Computed values

MACE-MPA-0 (machine-learned potential) predicts that La2PdCuSb2O2 (P-4m2) has a heat of formation of -1.84 eV per atom.